We ran DD-r²SCANH on a zinc atom occupying a thallium lattice site (Zn_Tl) (site 1 of 2) in Cl6 Rb1 Sc1 Tl2 (R3) (x_Zn = 25%) (remark: doubtful) and found that its calculated max. energy gap near E_F is 2.422 eV. When Be substituting for Bi in Ba2BiTaO6 (R-3) (1 in 4) is calculated with r2SCAN, the lattice parameter along the a axis is 5.979 Å, the c-axis length is 14.83 Å, the mean dopant-site bond length (CN = 6) is 2.343 Å and the relative change in volume per atom is -2.993 %. When Pb substituting for Pt in Pt (Fm-3m) (1 in 27) is calculated with WC, the DOS within ~0.4 eV of E_F is 1.382 states/eV per atom. When the (110) facet of Cr1 Rh2 Te4 (C2/m) (11.3 Å thick layer) is calculated with PBEsol, the work function is 4.78 eV. When the (11-20) facet of O6 Pt1 Sr1 W1 (P312) (7.9 Å thick layer) is calculated with HSE06, the mean nearest-neighbour (NN) spacing is 1.893 Å, the film thickness measured between the outermost atomic centers is 7.626 Å and the minimum interatomic distance is 1.737 Å. When a sheet of GeBiTe3 (P-31m) (2 layers) is calculated with r²SCAN+D3(BJ)-ATM, the hole eff. mass (directional harmonic avg.) is 0.583 m_0. We ran PBEsol on Ag4 Cu1 La8 Mg2 Zn1 (P2/m) and found that its formation energy is -0.17 eV/atom. We ran optB86b-vdW on the neutral bismuth vacancy (V_Bi) in Bi2 O6 Sr1 (P63/mcm) (36 atoms/cell) and found that its total spin moment per cell is 5 μ_B and its highest spin magnetic moment among all atomic sites is 0.684 μ_B. We ran r2SCAN on an antimony atom occupying a tellurium lattice site (Sb_Te) (site 3 of 4) in Mo3 Te8 V1 (P-6m2) (substituted fraction x = 1/24) (remark: doubtful: it includes the strain energy of another functional's geometry) and found that its substitution energy is 1.22 eV. When the (001) facet of Ca2 Sr1 Te3 (Immm) (6.8 Å thick layer) is calculated with HSE06+BSE, the binding energy of the lowest Q = 0 exciton is 0.676 eV and the first bright exciton energy E_X is 0.818 eV. When the (100) facet of B1 Ca3 Ir2 (C2/c) (4.5 Å thick layer) is calculated with PBEsol, the DOS within ~0.2 eV of E_F is 0.451 states/eV per atom. We ran r²SCAN+rVV10 on Fe1 Ir1 V6 (Pm-3) and found that its DOS within ~0.4 eV of E_F is 0.707 states/eV per atom. When Mo2 S10 Sn2 W1 (P1) is calculated with r²SCAN+rVV10, the lattice parameter along the a axis is 5.676 Å, the lattice parameter b is 6.438 Å and the c-axis length is 9.162 Å. We ran SevenNet-l3i5 (machine-learned potential) on Cl6 Cs1 In1 Pb1 (P312) and found that its formation energy is -1.40 eV/atom. We ran LDA on a tin atom occupying an antimony lattice site (Sn_Sb) (next to 4 Ga) in Al1 Ga3 Sb4 (C2221) (substituted fraction x = 1/16) and found that its calculated gap between the highest occupied and lowest unoccupied levels is 0.000 eV. When a palladium atom occupying a germanium lattice site (Pd_Ge) in full-Heusler MnCo2Ge (substituted fraction x = 1/8) is calculated with r2SCAN, the DOS within ~0.4 eV of E_F is 0.449 states/eV per atom, the near-E_F spin polarization is 23.36 %, the total spin moment per cell is 41.84 μ_B and the highest spin magnetic moment among all atomic sites is 3.321 μ_B.